Simulation summary

1. CrNbN [#129], -2% uniaxial strain along [001]: OFR2 computed band gap 0.00 eV
2. Ta2Se5 [#15]: HSE06 volume 24.8 Å³ per atom
3. SnMnS4 [#10]: vdW-DF-C09 density of states within about 0.2 eV of the Fermi level 0.150 states/eV per atom, spin polarisation near the Fermi level -8.89 %, largest spin moment on one atom 2.864 μB
4. HgSbS3 [#36]: r²SCAN+D3(BJ) volume 23.3 Å³ per atom